Crystal  Symmetry  Method  Temperature coefficient of the phonon-limited resistivity at 300 K (r2SCAN, with any spin-orbit correction) [% per K]
ZrGeSb  P4/nmm  Ziman's formula (on r2SCAN's electron-phonon coupling, with PBEsol's spin-orbit correction)  0.363